Simulation summary

## PtPdSi4 (#166), sheared by +4.5% between the [1-100] and [0001] axes
RPBE results
electronic density of states near the Fermi level (within about 0.2 eV): 0.425 states/eV per atom

## Zr2Ni2In (#127)
BLYP results
electronic density of states near the Fermi level (within about 0.2 eV): 0.675 states/eV per atom